Task: estimate the rev-vdW-DF2 result for the band of the O-H stretch of weakly hydrogen-bonded OH bonded to Si (the lower in wavenumber of 2 such; one mode per cell) at the reacting site before the step O-H* + GaMe3 → O-GaMe2* + CH4 on low-cristobalite SiO$_{2}$(101) (single-silanol coverage: 4.9 nm⁻²) (1.6 nm² cell) (remark: not checked against measurements).
Answer: IR intensity per cell from the dynamic dipole normal to the surface 17 km/mol